DFT-r2SCAN predicts that LiBePO4 (R3) has a volume of 10 Å³/atom.